At the HSE level, cubic Ru3 V1 (Pm-3m) shows a c44 of 207.4 GPa, a Poisson's ratio (Voigt–Reuss–Hill average) of 0.279, a longitudinal wave speed cL in a polycrystal of 6.989 km s⁻¹, a transverse wave speed cT in a polycrystalline solid of 3.868 km s⁻¹ and a θD^el of 543.1 K.
According to SevenNet-0 (machine-learned potential), tetragonal Cu1 In3 Zr4 (P4/mmm) has a c44 of 43.38 GPa, a Poisson's ratio (Voigt–Reuss–Hill average) of 0.386, a longitudinal wave speed cL in a polycrystal of 4.235 km s⁻¹, a transverse wave speed cT in a polycrystalline solid of 1.825 km s⁻¹ and a θD^el of 221.4 K.